First-principles data

Crystal, Space group, Theory, Result, experimental value
Sc2SnTe4, "R-3m, rhombohedral", r2SCAN+rVV10, volumetric mass density 5.55 g cm⁻³; energy above the convex hull of competing phases 72 meV/atom; cohesive energy (E_coh) 4.17 eV atom⁻¹, -
ZnBe2Te3, "Cc, monoclinic", r2SCAN+rVV10, volumetric mass density 5.34 g cm⁻³; energy above the convex hull of competing phases 9 meV/atom; cohesive energy (E_coh) 3.30 eV atom⁻¹, -
In2Te2S, Cc, r2SCAN+rVV10, volumetric mass density 5.21 g cm⁻³; energy above the convex hull of competing phases 42 meV/atom; cohesive energy (E_coh) 3.17 eV atom⁻¹, -
InAl2N3, "P63mc, hexagonal", r2SCAN, volumetric mass density 4.84 g cm⁻³; cohesive energy (E_coh) 5.00 eV atom⁻¹, -
ScNiSi, Pnma, r2SCAN, volumetric mass density 4.95 g cm⁻³; energy above the convex hull of competing phases -45 meV/atom; cohesive energy (E_coh) 5.36 eV atom⁻¹; DOS at EF 0.43 per eV per atom, -
Zr6ZnPb2, "P-62m, hexagonal", r2SCAN, volumetric mass density 8.35 g cm⁻³; energy above the convex hull of competing phases 16 meV/atom; cohesive energy (E_coh) 4.88 eV atom⁻¹; DOS at EF 0.90 per eV per atom, -
Mg2CdSe3, Cmc21, r2SCAN+rVV10, volumetric mass density 4.11 g cm⁻³; energy above the convex hull of competing phases 14 meV/atom; cohesive energy (E_coh) 3.39 eV atom⁻¹, -
YRuB2, "Pnma, orthorhombic", r2SCAN, volumetric mass density 7.06 g cm⁻³; energy above the convex hull of competing phases 2 meV/atom; cohesive energy (E_coh) 6.35 eV atom⁻¹; DOS at EF 0.63 per eV per atom, -
LaYAl4, "F-43m, cubic", r2SCAN, volumetric mass density 4.35 g cm⁻³; energy above the convex hull of competing phases 28 meV/atom; cohesive energy (E_coh) 4.27 eV atom⁻¹; DOS at EF 0.81 per eV per atom, -
La2YC, "P-3m1, trigonal", r2SCAN, volumetric mass density 5.22 g cm⁻³; energy above the convex hull of competing phases 177 meV/atom; cohesive energy (E_coh) 4.96 eV atom⁻¹; DOS at EF 0.71 per eV per atom, -
La2GdO3, "Immm, orthorhombic", r2SCAN, volumetric mass density 8.26 g cm⁻³; energy above the convex hull of competing phases 67 meV/atom; cohesive energy (E_coh) 6.42 eV atom⁻¹; DOS at EF 0.49 per eV per atom, -
TiCrC2, "P63/mmc, hexagonal", r2SCAN, volumetric mass density 5.65 g cm⁻³; energy above the convex hull of competing phases 60 meV/atom; cohesive energy (E_coh) 6.28 eV atom⁻¹; DOS at EF 0.08 per eV per atom, -
MnAl4, "I4/m, tetragonal", r2SCAN, volumetric mass density 3.65 g cm⁻³; energy above the convex hull of competing phases 36 meV/atom; cohesive energy (E_coh) 3.67 eV atom⁻¹; DOS at EF 0.44 per eV per atom, MnAl4 (phase not stated): density = 3.624 g/cm³ (X-ray)
Ca2Bi2Se5, "P-3m1, trigonal", vdW-DF-cx, volumetric mass density 6.05 g cm⁻³; energy above the convex hull of competing phases 16 meV/atom, -
Ga2TeSe2, "I41md, tetragonal", rev-vdW-DF2, volumetric mass density 4.90 g cm⁻³; energy above the convex hull of competing phases -1 meV/atom, -
BiNiO3, "P21/c, monoclinic", r2SCAN, volumetric mass density 9.32 g cm⁻³; energy above the convex hull of competing phases 36 meV/atom; cohesive energy (E_coh) 4.23 eV atom⁻¹; DOS at EF 0.03 per eV per atom, -
B2 OsSi, -, r2SCAN, volumetric mass density 14.33 g cm⁻³; energy above the convex hull of competing phases 27 meV/atom; cohesive energy (E_coh) 6.74 eV atom⁻¹; DOS at EF 0.13 per eV per atom, density = 13.98 g/cm³ (CsCl type)
TiTe3, "P21/m, monoclinic", r2SCAN+rVV10, volumetric mass density 6.56 g cm⁻³; energy above the convex hull of competing phases 40 meV/atom; cohesive energy (E_coh) 3.69 eV atom⁻¹; DOS at EF 0.34 per eV per atom, -
Cs2PSe5, "P-1, triclinic", r2SCAN+rVV10, volumetric mass density 4.15 g cm⁻³; energy above the convex hull of competing phases 1 meV/atom; cohesive energy (E_coh) 3.11 eV atom⁻¹, -
AlTi2O5, Cmcm, r2SCAN, volumetric mass density 3.88 g cm⁻³; energy above the convex hull of competing phases 28 meV/atom; cohesive energy (E_coh) 6.65 eV atom⁻¹; DOS at EF 0.26 per eV per atom, -
CaLa2Se4, I-42d, r2SCAN+rVV10, volumetric mass density 5.75 g cm⁻³; energy above the convex hull of competing phases 6 meV/atom; cohesive energy (E_coh) 5.41 eV atom⁻¹, -
CdAlSbSe, R3m, r2SCAN+rVV10, volumetric mass density 4.93 g cm⁻³; energy above the convex hull of competing phases -15 meV/atom; cohesive energy (E_coh) 3.16 eV atom⁻¹, -
Ba8Nb7O24, P3m1, r2SCAN, volumetric mass density 6.27 g cm⁻³; energy above the convex hull of competing phases 32 meV/atom; cohesive energy (E_coh) 6.46 eV atom⁻¹; DOS at EF 0.13 per eV per atom, -
Cs2MnTe2, "Ibam, orthorhombic", r2SCAN, volumetric mass density 4.32 g cm⁻³; energy above the convex hull of competing phases -37 meV/atom; cohesive energy (E_coh) 2.96 eV atom⁻¹, -